LDA gives Pb₃SnS₄ (No. 221) (remark: doubtful: the cell and its end members may not have kept one structure) an alloy formation enthalpy from the Fm3̄m parent compounds PbS and SnS of 5.620 meV/atom.